{"formula": "an isolated pair of neutral Ni and Hg atoms", "case": "lowest electronic state found, positive if the Hg end is positive", "xc": "scalar-relativistic r²SCAN", "dipole moment (0.35 Å apart) [D]": -3.94, "dipole moment (0.4 Å apart) [D]": -1.78, "dipole moment (0.45 Å apart) [D]": 0.42, "dipole moment (0.5 Å apart) [D]": 1.73, "dipole moment (0.6 Å apart) [D]": 2.68, "dipole moment (0.7 Å apart) [D]": 3.09}
{"formula": "gaseous ZnBr", "xc": "PBE0-D3(BJ)", "dipole moment [D]": 2.51, "HOMO energy [eV]": -6.55, "calculated HOMO-LUMO gap [eV]": 2.94, "zero-point energy [kJ/mol]": 1.6, "standard entropy at 298 K [J/(mol K)]": 256, "harmonic wavenumber of the strongest infrared band [cm-1]": 272}
{"formula": "single gas-phase pair of neutral I and Pt atoms", "case": "sign convention: + for a positive Pt end, state: lowest found", "xc": "scalar-relativistic r²SCAN", "dipole moment (0.4 Å apart) [D]": -1.28, "dipole moment (0.45 Å apart) [D]": -1.80, "dipole moment (0.5 Å apart) [D]": -2.01, "dipole moment (0.6 Å apart) [D]": -1.76, "dipole moment (0.7 Å apart) [D]": -2.95, "dipole moment (0.8 Å apart) [D]": -2.40}
{"formula": "gaseous SiH2ClNHNH2", "xc": "ωB97X-D3(BJ)", "dipole moment [D]": 1.11}
{"formula": "single gas-phase pair of neutral Mn and Bi atoms", "case": "sign convention: + for a positive Bi end, state: lowest found", "xc": "scalar-relativistic r²SCAN", "dipole moment (0.8 Å apart) [D]": 1.49, "dipole moment (0.9 Å apart) [D]": -2.27, "dipole moment (1 Å apart) [D]": -2.49, "dipole moment (1.1 Å apart) [D]": -2.87, "dipole moment (1.2 Å apart) [D]": -1.01, "dipole moment (1.3 Å apart) [D]": -0.74}
{"formula": "gaseous MoO(N(CH3)2)Cl3", "xc": "ωB97X-D3(BJ)", "dipole moment [D]": 6.67}
{"formula": "gaseous TaF4Cl", "xc": "PBE0-D3(BJ)", "dipole moment [D]": 0.77, "HOMO energy [eV]": -10.50, "calculated HOMO-LUMO gap [eV]": 7.67, "zero-point energy [kJ/mol]": 26.9, "standard entropy at 298 K [J/(mol K)]": 370, "harmonic wavenumber of the strongest infrared band [cm-1]": 662}
{"formula": "gaseous WCl2", "xc": "PBE0-D3(BJ)", "remark": "a ground state's spin is unsure", "dipole moment [D]": 1.43, "HOMO energy [eV]": -6.08, "calculated HOMO-LUMO gap [eV]": 2.79, "zero-point energy [kJ/mol]": 5.1, "standard entropy at 298 K [J/(mol K)]": 319, "harmonic wavenumber of the strongest infrared band [cm-1]": 397}
{"formula": "gaseous GeHMe3", "xc": "PBE0-D3(BJ)", "dipole moment [D]": 0.51, "HOMO energy [eV]": -8.25, "calculated HOMO-LUMO gap [eV]": 8.06, "zero-point energy [kJ/mol]": 308.7, "standard entropy at 298 K [J/(mol K)]": 348, "harmonic wavenumber of the strongest infrared band [cm-1]": 845}
{"formula": "gaseous SnF3(OH)", "case": "name: trifluoro(hydroxo)tin", "xc": "ωB97M-V without VV10//ωB97X-D3(BJ)", "dipole moment [D]": 2.26}
{"formula": "gaseous GaH(OMe)", "case": "name: hydrido(methoxo)gallium", "xc": "ωB97M-V without VV10//ωB97X-D3(BJ)", "dipole moment [D]": 1.30}
{"formula": "gaseous CuBr", "xc": "PBE0-D3(BJ)", "dipole moment [D]": 4.65, "HOMO energy [eV]": -7.24, "calculated HOMO-LUMO gap [eV]": 4.27, "zero-point energy [kJ/mol]": 1.9, "standard entropy at 298 K [J/(mol K)]": 248, "harmonic wavenumber of the strongest infrared band [cm-1]": 310}
{"formula": "gaseous Hf(OSiH2OSiH2OH)(CH3O)(MeCp)(CH3)", "xc": "ωB97X-D3(BJ)", "dipole moment [D]": 2.39}
{"formula": "an isolated pair of neutral F and Ru atoms", "case": "lowest electronic state found, positive if the Ru end is positive", "xc": "scalar-relativistic r²SCAN", "dipole moment (0.5 Å apart) [D]": -0.66, "dipole moment (0.6 Å apart) [D]": -1.75, "dipole moment (0.7 Å apart) [D]": -2.33, "dipole moment (0.8 Å apart) [D]": -2.94, "dipole moment (0.9 Å apart) [D]": -3.50, "dipole moment (1 Å apart) [D]": -3.66}
{"formula": "gaseous BF3(CO)", "xc": "PBE0-D3(BJ)", "dipole moment [D]": 0.74, "HOMO energy [eV]": -11.32, "calculated HOMO-LUMO gap [eV]": 10.17, "zero-point energy [kJ/mol]": 48.9, "standard entropy at 298 K [J/(mol K)]": 345, "harmonic wavenumber of the strongest infrared band [cm-1]": 1469}
{"formula": "gaseous Ge(SiH3)", "case": "name: (silyl)germanium", "xc": "ωB97M-V without VV10//ωB97X-D3(BJ)", "dipole moment [D]": 0.60}